Simulation summary

With HSE06, we obtain for orthorhombic CoAl2TeO8 (space group Cmmm) a theoretical largest gap near EF of 1.984 eV, a theoretical electronic gap between occupied and empty levels of 1.984 eV and a highest spin moment of any atom of 0.821 μB.
With LDA, we obtain for triclinic FePdNi3 (space group P-1) a net spin moment of 1.00 μB per atom.
Calculations on monoclinic ordered TiS0.5Te1.5 (space group Pm) with rVV10 yield a mean density of states in a window of roughly ±0.4 eV centred on EF of 0.535 states/eV per atom.
Calculations on a W dopant on a Nb site in tetragonal NbMoRu6 (space group P4/mmm) (sublattice concentration 1/4) with PBEsol yield a substitutional energy of 0.39 eV.